DFT results

SiP₂O₆F₂ (space group P3̄, trigonal), biaxial ε∥ = +1.5%, (0001) plane by HSE06+D3 → cell volume per atom 11.8 Å³ per atom
TaRu (space group P4/mmm, tetragonal), uniaxial strain ∥ [001]: +1.5% by GGA-PBEsol (remark: doubtful: two programs disagree under PBEsol) → k at 193 nm 3.195
Co4STe3 (space group P4mm) by r2SCAN+rVV10 → N(E) within ~0.2 eV of EF 1.008 states/eV per atom
Ni₆Au₂Sn₄BiSb (space group P1, triclinic) by GGA-PBEsol → N(E) within ~0.4 eV of EF 0.503 states/eV per atom
Zr2TiS2Se4 (space group P3m1) by LDA → N(E) within ~0.2 eV of EF 0.157 states/eV per atom
SrIr₂B₂ (space group Fddd, orthorhombic), biaxial ε∥ = +4.5%, (001) plane by HSEsol → calculated band gap Eg 0.00 eV
SrP3 (space group C2/m) by mBJ → threshold energy for strong absorption (10 per micrometer) 2.225 eV, optical reflectance for 589 nm light 31.01 %, refractive index at 589 nm 3.463, k at 589 nm 0.398, refractive index at 193 nm 2.067, k at 193 nm 2.226
HfSnO4 (space group Pmn21), +1% uniaxial strain along [001] by AM05 → calculated band gap Eg 2.34 eV
Ir₄Ni₃Ag (space group P4̄m2, tetragonal) by r²SCAN → mass density 16.43 g/cm3, mean nearest-neighbour distance 2.644 Å, unit-cell edge length a 3.752 Å, cell parameter along the c axis 7.557 Å, average Ir-site bond length (12 nearest neighbors) 2.652 Å
CoAgAl₅ (space group R3m, rhombohedral), lattice fixed to that of CoCuAl₅ by r²SCAN → N(E) within ~0.2 eV of EF 0.364 states/eV per atom, spin polarization near the Fermi level -21.24 %, maximum atom-resolved spin moment 0.953 μB
FeGeAl (space group I4mm) by r2SCAN+SOC → N(E) within ~0.2 eV of EF 0.186 states/eV per atom, maximum atom-resolved spin moment 1.296 μB, magnitude of the largest atomic orbital magnetic moment 0.022 μB
Ti₃Cu₄SiGe (space group P6̄, hexagonal) by r²SCAN → unit-cell edge length a 6.116 Å, cell parameter along the c axis 3.828 Å, mass density 6.676 g/cm3, mean nearest-neighbour distance 2.418 Å